First-principles data

disilicon dinitride oxide, lattice Si atom given an initial recoil energy, sinoite structure, axes c < b < a, bonded to 3 N and 1 O, 200-atom cell at 0 K, kicked along [-0.32 1 -0.84], 36° from pointing at a bonded neighbour, on a line that passes 1.0 Å from the O atom 3.6 Å ahead, one trajectory after a recoil of 61.6 eV / r2SCAN molecular dynamics / number of vacant N sites left 0.00 / number of vacant O sites left 0.00 / number of vacant Si sites left 0.00 / number of atoms left out of place (interstitial, shifted or on another element's site) 2 / number of atoms that took a like atom's site 1 / final distance of the struck atom from its site 2.9 Å